We ran r²SCAN+rVV10 on Al2 As4 Sr3 [C2/c, monoclinic] and found that its formation energy per atom is -1.17 eV atom⁻¹.